Li₄FeTaO₆ (#5) was studied in r²SCAN+U, where its volume per atom equals 9 Å3/atom.
CoSb₂S₂O₄F₁₂ (#2) was studied in r²SCAN+U+rVV10, where its CBM effective mass equals 7.50 m0.